{"compound": "a-Si3N4 with 4.3 NH2/nm² and 4.3 NH/nm²", "system": "reaction [C5H7O2]* + Mo(NMe2)4 → NMe2* + [C5H7O2]Mo(NMe2)3 (Mo(NMe2)4 = tetrakis(dimethylamido)molybdenum) at a full inhibitor layer of acetylacetone (enol) (bound by Hacac + NH2* → C5H7O2* + NH3; 3.4 per nm²), less one molecule per cell,, surface cell area 1.16 nm², p = 10 Pa", "method": "transition-state theory on optB88-vdW//r2SCAN+rVV10", "remark": "not checked against measurements; from a constrained structure, not a true saddle; its edge-sharing tetrahedra may be unusually reactive; one patch of a glass that a learned potential made; the final products' energy is unknown; the slab has a lower form; with estimated vibrations", "log10 of the net rate per site in s⁻¹, ignoring competing reactions (150 °C)": -37.3, "log10 of the net rate per site in s⁻¹, ignoring competing reactions (250 °C)": -30.6, "log10 of the net rate per site in s⁻¹, ignoring competing reactions (350 °C)": -26.2}
{"compound": "bare W(110)", "system": "reaction [C5H7O2]* + Mo(NtBu)2(NMe2)2 → NMe2* + [C5H7O2]Mo(NtBu)2(NMe2)* (Mo(NtBu)2(NMe2)2 = bis(tert-butylimido)bis(dimethylamido)molybdenum) at a full inhibitor layer of acetylacetone (enol) (bound by Hacac → C5H7O2* + ½ H2; 2.7 per nm²), less one molecule per cell,, 1.48 nm² cell, gas at 10 Pa", "method": "transition-state theory on rev-vdW-DF2//r2SCAN+rVV10", "remark": "not checked against measurements; from a constrained structure, not a true saddle; with estimated vibrations", "log10 of the net rate per site in s⁻¹, ignoring competing reactions (150 °C)": -26.4, "log10 of the net rate per site in s⁻¹, ignoring competing reactions (250 °C)": -22.7, "log10 of the net rate per site in s⁻¹, ignoring competing reactions (350 °C)": -20.1}
{"compound": "non-crystalline SiO2 with 4.1 surface OH groups per square nanometer", "system": "reaction O-[C5H13O2Si]* + RuCp2 → O-Ru(C5H5)* + [C5H13O2Si]C5H5 (RuCp2 = bis(cyclopentadienyl)ruthenium) at a full inhibitor layer of trimethoxy(propyl)silane (bound by Si(nPr)(OMe)3 + H* → SiC5H13O2* + CH4O; 2.8 per nm²), surface cell area 1.45 nm², p = 10 Pa", "method": "transition-state theory on ωB97M-V//r2SCAN+rVV10", "remark": "not checked against measurements; from a constrained structure, not a true saddle; one patch of a glass that a learned potential made; the final products' energy is unknown; the slab has a lower form; with estimated vibrations", "log10 of the net rate per site in s⁻¹, ignoring competing reactions (150 °C)": -57.7, "log10 of the net rate per site in s⁻¹, ignoring competing reactions (250 °C)": -46.9, "log10 of the net rate per site in s⁻¹, ignoring competing reactions (350 °C)": -39.5}
{"compound": "bare Mo(110) slab", "system": "reaction MoO2Cl2 → MoO2Cl* + Cl* at a full inhibitor layer of pivalic acid (bound by tBuCOOH → C5H9O* + O* + ½ H2; 2.6 per nm²), less one molecule per cell,, surface cell area 1.54 nm², p = 10 Pa", "method": "transition-state theory on r2SCAN+rVV10", "remark": "not checked against measurements; an upper limit; with estimated vibrations", "log10 of the net rate per site in s⁻¹, ignoring competing reactions (250 °C)": 4.2, "log10 of the net rate per site in s⁻¹, ignoring competing reactions (400 °C)": 4.2, "log10 of the net rate per site in s⁻¹, ignoring competing reactions (550 °C)": 4.1}
{"compound": "clean TiN(100) surface", "system": "reaction MoCl5 → MoCl4* + Cl* at a full inhibitor layer of butanal (bound by butanal → C4H7O* + ½ H2; 5.6 per nm²), surface cell area 1.78 nm², p = 10 Pa", "method": "transition-state theory on optB88-vdW//r2SCAN+rVV10", "remark": "not checked against measurements; each molecule is taken to wait as the bound ion; from a constrained structure, not a true saddle; other bonds change too; the adsorbed precursor is ionized, so this holds only at about one per cell; the inhibitors move aside, over an unknown barrier; the product can fall back, so it assumes a further step that takes 1 s; the top may be a constrained point on the way into the layer; with estimated vibrations", "log10 of the net rate per site in s⁻¹, ignoring competing reactions (250 °C)": -7.3, "log10 of the net rate per site in s⁻¹, ignoring competing reactions (400 °C)": -8.9, "log10 of the net rate per site in s⁻¹, ignoring competing reactions (550 °C)": -10.0}
{"compound": "2×1-reconstructed Si(100) with both atoms of each dimer terminated by one H apiece", "system": "reaction Hacac → C5H8O2* (in which the surface's Si-Si bond parts; Hacac = acetylacetone (enol)), surface cell area 1.18 nm², p = 10 Pa", "method": "transition-state theory on rev-vdW-DF2//r2SCAN+rVV10", "remark": "this method missed its lab check on sticking probabilities; the product can fall back, so it assumes a further step that takes 1 s; with estimated vibrations", "log10 of the net rate per site in s⁻¹, ignoring competing reactions (150 °C)": -14.1, "log10 of the net rate per site in s⁻¹, ignoring competing reactions (250 °C)": -11.5, "log10 of the net rate per site in s⁻¹, ignoring competing reactions (350 °C)": -10.0, "log10 of the net rate per site in s⁻¹, ignoring competing reactions (450 °C)": -10.1}
{"compound": "bare Ru(0001)", "system": "reaction [C5H14NSi]* + Ta(NtBu)(NMe2)3 → NMe2* + [C5H14NSi]Ta(NtBu)(NMe2)2* (Ta(NtBu)(NMe2)3 = (tert-butylimido)tris(dimethylamido)tantalum) at a full inhibitor layer of (dimethylamino)trimethylsilane (bound by SiMe3(NMe2) → SiC5H14N* + ½ H2; 1.9 per nm²), 1.57 nm² cell, gas at 10 Pa", "method": "transition-state theory on optB88-vdW//r2SCAN+rVV10", "remark": "not checked against measurements; from a constrained structure, not a true saddle; the final products' energy is unknown; with estimated vibrations", "log10 of the net rate per site in s⁻¹, ignoring competing reactions (150 °C)": -30.7, "log10 of the net rate per site in s⁻¹, ignoring competing reactions (250 °C)": -26.1, "log10 of the net rate per site in s⁻¹, ignoring competing reactions (350 °C)": -23.0}
{"compound": "bare TiSi2 (C54) (001)", "system": "reaction BuSH → C4H9S* + H* (by C-H scission; BuSH = butanethiol), surface cell area 1.57 nm², p = 10 Pa", "method": "transition-state theory on rev-vdW-DF2//r2SCAN+rVV10", "remark": "this method missed its lab check on sticking probabilities; assumes that the H is carried off; other bonds change too; the slab has a lower form; with estimated vibrations", "log10 of the net rate per site in s⁻¹, ignoring competing reactions (150 °C)": 1.9, "log10 of the net rate per site in s⁻¹, ignoring competing reactions (250 °C)": 2.8, "log10 of the net rate per site in s⁻¹, ignoring competing reactions (350 °C)": 2.2, "log10 of the net rate per site in s⁻¹, ignoring competing reactions (450 °C)": 1.8}
{"compound": "bare Cu(111) slab", "system": "reaction HfCp(NMe2)3 → C11H22HfN3* + H* (by C-H scission; HfCp(NMe2)3 = (cyclopentadienyl)tris(dimethylamido)hafnium) at a full inhibitor layer of butyl(dimethylamino)dimethylsilane (bound by SiMe2(nBu)(NMe2) → SiC8H20N* + ½ H2; 1.3 per nm²), less one molecule per cell,, surface cell area 1.48 nm², p = 10 Pa", "method": "transition-state theory on rev-vdW-DF2//r2SCAN+rVV10", "remark": "not checked against measurements; assumes that the H is carried off; with estimated vibrations", "log10 of the net rate per site in s⁻¹, ignoring competing reactions (150 °C)": 2.5, "log10 of the net rate per site in s⁻¹, ignoring competing reactions (250 °C)": 1.5, "log10 of the net rate per site in s⁻¹, ignoring competing reactions (350 °C)": 0.9}
{"compound": "non-crystalline Al2O3 with 7.2 surface OH groups per square nanometer", "system": "reaction GeCl4 → GeCl3* + Cl*, surface cell area 1.11 nm², p = 10 Pa", "method": "transition-state theory on HSE06-D3(BJ)//r2SCAN+rVV10", "remark": "r2SCAN+rVV10 missed its lab check on sticking probabilities; a lower path may exist; a product has no bond to the surface, and might desorb; includes a surface proton's move; one patch of a glass that a learned potential made; the product can fall back, so it assumes a further step that takes 1 s; the saddle may be that of another motion; the slab has a lower form; with estimated vibrations", "log10 of the net rate per site in s⁻¹, ignoring competing reactions (150 °C)": -0.2, "log10 of the net rate per site in s⁻¹, ignoring competing reactions (250 °C)": -2.4, "log10 of the net rate per site in s⁻¹, ignoring competing reactions (350 °C)": -4.2, "log10 of the net rate per site in s⁻¹, ignoring competing reactions (450 °C)": -5.5}
{"compound": "non-crystalline TiO2 with 4.1 surface OH groups per square nanometer", "system": "reaction [C2H5O]* + Ru(tmm)(CO)3 → [C2H5O]Ru(tmm)(CO)2* + CO (Ru(tmm)(CO)3 = tricarbonyl(trimethylenemethane)ruthenium) at a full inhibitor layer of ethanol (bound by EtOH + OH* → C2H5O* + H2O; 4.1 per nm²), less one molecule per cell,, surface cell area 1.46 nm², p = 10 Pa", "method": "transition-state theory on r2SCAN+rVV10", "remark": "not checked against measurements; an unconfirmed saddle; one patch of a glass that a learned potential made; with estimated vibrations", "log10 of the net rate per site in s⁻¹, ignoring competing reactions (150 °C)": -13.5, "log10 of the net rate per site in s⁻¹, ignoring competing reactions (250 °C)": -11.2, "log10 of the net rate per site in s⁻¹, ignoring competing reactions (350 °C)": -9.5}
{"compound": "OH-covered wurtzite CoO(0001) (5.7 bridging OH/nm²) as a model for the native oxide on Co", "system": "reaction O-H* + Hf(OiPr)4 → O-Hf(OiPr)3* + iPrOH (Hf(OiPr)4 = tetraisopropoxohafnium), surface cell area 1.40 nm², p = 10 Pa", "method": "transition-state theory on optB88-vdW//r2SCAN+rVV10", "remark": "r2SCAN+rVV10 missed its lab check on sticking probabilities; includes a rearrangement of the surface; this method nearly closes the oxide's gap", "log10 of the net rate per site in s⁻¹, ignoring competing reactions (150 °C)": 4.1, "log10 of the net rate per site in s⁻¹, ignoring competing reactions (250 °C)": 4.1, "log10 of the net rate per site in s⁻¹, ignoring competing reactions (350 °C)": 4.0, "log10 of the net rate per site in s⁻¹, ignoring competing reactions (450 °C)": 4.0}
{"compound": "Cu2O(100) with 5.6 bridging OH per 100 Å² (model for the native oxide on copper)", "system": "reaction butanal → C4H7O* + H* (as an enolate), surface cell area 1.43 nm², p = 10 Pa", "method": "transition-state theory on r2SCAN+rVV10", "remark": "this method missed its lab check on sticking probabilities; a by-product's leaving isn't counted; a lower path may exist; the product can fall back, so it assumes a further step that takes 1 s; with estimated vibrations", "log10 of the net rate per site in s⁻¹, ignoring competing reactions (150 °C)": -10.5, "log10 of the net rate per site in s⁻¹, ignoring competing reactions (250 °C)": -11.1, "log10 of the net rate per site in s⁻¹, ignoring competing reactions (350 °C)": -11.7, "log10 of the net rate per site in s⁻¹, ignoring competing reactions (450 °C)": -12.1}
{"compound": "non-crystalline HfO2 with 6.7 surface OH groups per square nanometer", "system": "reaction C5H13O3Si* + H2O → C5H14O3Si + OH* at a full inhibitor layer of trimethoxy(propyl)silane (bound by Si(nPr)(OMe)3 + H* → SiC5H13O2* + CH4O; 2.5 per nm²), surface cell area 1.19 nm², p = 10 Pa", "method": "transition-state theory on ωB97M-V//r2SCAN+rVV10", "remark": "r2SCAN+rVV10 missed its lab check on layers' densities and losses; one patch of a glass that a learned potential made; the loss may only thin the layer", "log10 of the net rate per site in s⁻¹, ignoring competing reactions (150 °C)": -2.8, "log10 of the net rate per site in s⁻¹, ignoring competing reactions (250 °C)": -2.2, "log10 of the net rate per site in s⁻¹, ignoring competing reactions (350 °C)": -1.7, "log10 of the net rate per site in s⁻¹, ignoring competing reactions (450 °C)": -1.4}
{"compound": "hydroxylated monoclinic ZrO2(-111) with 4.5 bridging OH nm⁻²", "system": "reaction MoCl5 → MoCl4* + Cl* at a full inhibitor layer of (dimethylamino)trimethylsilane (bound by SiMe3(NMe2) + H* → SiC3H9* + C2H7N; 3.0 per nm²), surface cell area 1.33 nm², p = 10 Pa", "method": "transition-state theory on r2SCAN+rVV10", "remark": "not checked against measurements; from a constrained structure, not a true saddle; in the adsorbed product the ligand only bridges to the surface; the product can fall back, so it assumes a further step that takes 1 s; the top may be a constrained point on the way into the layer; with estimated vibrations", "log10 of the net rate per site in s⁻¹, ignoring competing reactions (250 °C)": -13.2, "log10 of the net rate per site in s⁻¹, ignoring competing reactions (400 °C)": -13.4, "log10 of the net rate per site in s⁻¹, ignoring competing reactions (550 °C)": -13.5}
{"compound": "W native oxide, modeled as a-WO3 with 4.1 OH/nm²", "system": "reaction Hf(NEtMe)4 → Hf(NEtMe)3* + NEtMe* (Hf(NEtMe)4 = tetrakis(ethylmethylamido)hafnium), surface cell area 1.46 nm², p = 10 Pa", "method": "transition-state theory on r2SCAN+rVV10", "remark": "this method missed its lab check on sticking probabilities; crowded by its periodic images; from a constrained structure, not a true saddle; one patch of a glass that a learned potential made; the product can fall back, so it assumes a further step that takes 1 s; with estimated vibrations", "log10 of the net rate per site in s⁻¹, ignoring competing reactions (150 °C)": 4.0, "log10 of the net rate per site in s⁻¹, ignoring competing reactions (250 °C)": 2.7, "log10 of the net rate per site in s⁻¹, ignoring competing reactions (350 °C)": -0.6, "log10 of the net rate per site in s⁻¹, ignoring competing reactions (450 °C)": -3.0}